Computed values

| Formula | Space group | Case | Functional | Remark | Result |
|---|---|---|---|---|---|
| Mn4FePtNi4 | P4mm, tetragonal | (110) surface plane, 6.1 Å thick film | HSE06 hybrid DFT | doubtful: it includes the strain energy of another functional's geometry | surface energy σ 1.79 J/m² |
| B1 titanium carbide | - | - | LAK | - | computed energy band gap 0.00 eV |
| Li2CaBr4 | C2/m, monoclinic | - | PET-OMat-S (machine-learned potential) | - | average volume per atom 30.1 Å3/atom |
| 4Hb-tantalum diselenide | - | ruthenium replacing tantalum (Ru_Ta) (site 2 of 2), 1 in every 12 substituted | PBEsol+DMFT | - | largest persistent d-electron local moment in the paramagnet 0.000 μB; maximum equal-time d-shell moment 1.519 μB |
| Mo5S7SeTe2 | - | two-dimensional crystal | r2SCAN meta-GGA | doubtful | ionization energy 5.73 eV |
| NbNi14Zn | P4/mmm | neutral H interstitial, 32-atom cell, from the pure elements | MACE-MPA-0 (machine-learned potential) | - | defect formation energy -0.21 eV |
| spinel cadmium indate | - | neutral sodium interstitial (Na_i), 28-site supercell | DFT (PBEsol) | - | largest host-atom relaxation distance 1.326 Å |
| Cs2MgFeC6N6 | Fm-3m | B substituting for C, 1 in 12 | r²SCAN+rVV10 | - | computed largest Eg near the Fermi energy 3.180 eV; computed HOMO-LUMO energy gap ΔEHL 0.212 eV |